First-principles data

ScPt2Zn (1 1 0) surface (P4/mmm, tetragonal), 9.3 Å film; vdW-DF; WF 4.10 eV
ordered Mg0.25Cd0.75S0.25Te0.75 (P3m1, trigonal); optB86b-vdW; CBM effective mass 0.10 mₑ
SrIrIn2 (0 0 1) surface (Cmcm, orthorhombic), 4.0 Å film; r²SCAN; specific surface energy 0.94 J/m^2
Sc4ZrRh5 (1 0 1) surface (P4/mmm, tetragonal), 12.4 Å film; HSE03; calculated bandgap energy 0.00 eV
ordered Sn0.125Si0.875C (Fmm2, orthorhombic); rSCAN (remark: doubtful: it includes the strain energy of another functional's geometry); formation energy -0.18 eV atom⁻¹
La4In2O (1 0 0) surface (I4/mmm, tetragonal), 9.8 Å film; r2SCAN+D3(BJ); DOS within ~0.2 eV of EF 0.801 states/eV per atom
Ta2Mo5 (R-3m), neutral Mo vacancy (next to 2 Mo and 6 Ta), 28-atom cell, Ta-rich; MS-PBEl (remark: doubtful: it includes the strain energy of another functional's geometry); formation enthalpy 3.69 eV
YInSe2 (R3m), neutral In-on-Se antisite (3-fold site), 28-atom cell; r²SCAN (remark: doubtful); total magnetization of the cell 0.926 μB
Bi3PS3 (0 1 0) surface (P2_1/m, monoclinic), 8.1 Å film; GGA-PBEsol; EA 4.32 eV
SnSi5 (P3m1, trigonal), point defect v_Sn^× (site 1 of 2), 36-atom cell, Sn-rich; LDA (remark: doubtful: it includes the strain energy of another functional's geometry); formation enthalpy 1.56 eV
TaNb4V2N7 (P-6m2, hexagonal); r2SCAN+rVV10; formation energy -1.37 eV atom⁻¹
InSb5Se4Te5 (Cm), sheet, 2 layers; r2SCAN+D3(BJ); hole effective mass mh* harmonically averaged over directions 0.424 mₑ
B5N4P (I-4m2, tetragonal); r²SCAN; unit cell dimension a 2.689 Å; lattice parameter c 19.11 Å
cubic Laves phase YCo2; optPBE-vdW; DOS within ~0.4 eV of EF 1.244 states/eV per atom; spin polarisation of the electronic states near the Fermi level -41.14 %; maximum local spin moment 0.890 μB
ZrNiAuAl (P-6m2), neutral Au-on-Al antisite, 32-atom cell, from the pure elements; r2SCAN+SOC (remark: doubtful: it includes the strain energy of another functional's geometry); formation enthalpy 1.12 eV
In2TeS (Ima2); rSCAN; V/N 29.9 Å³ per atom
LuGaB2O5N (P1, triclinic), far pair; HSE06; unit cell dimension a 4.763 Å; lattice constant b 4.746 Å; lattice parameter c 10.68 Å; minimum N–N separation 5.185 Å
BaMg2Zn2Ge2 (R-3m), Sb substituting for Ge, 1 in 8; r2SCAN+SOC; DOS within ~0.4 eV of EF 0.202 states/eV per atom
BeCd4Te5 (Cm, monoclinic); DD-r2SCANH+SOC; calculated maximum gap around the Fermi energy 1.894 eV; calculated gap between the highest occupied and lowest unoccupied levels 1.894 eV
Sc4IrCoNi2 (R-3m), (11-20) surface, 6.6 Å film; r²SCAN; WF 3.83 eV
ordered Mg0.125Zn0.875O (Cm, monoclinic), point defect v_Zn^× (site 1 of 7), 32-atom cell; r2SCAN+rVV10; total magnetization of the cell 1.913 μB; maximum local spin moment 0.412 μB
ZrPd5Ag2 (1 0 0) surface (I4/mmm, tetragonal), 10.1 Å film; HSE06 (remark: doubtful: it includes the strain energy of another functional's geometry); specific surface energy 1.44 J/m^2
SrCo2Ga2 (1 0 0) surface (I4/mmm, tetragonal), 8.3 Å film; GGA-PBEsol; maximum local spin moment 1.009 μB
HfRuGe (Cc, monoclinic), point defect Sn_Ge (next to 3 Hf and 6 Ru), 1 in 12; r²SCAN; unit cell dimension a 10.10 Å; lattice constant b 11.62 Å; lattice parameter c 6.751 Å; mean dopant–neighbour distance over the 9 closest atoms 2.746 Å; change in cell volume per atom 1.389 %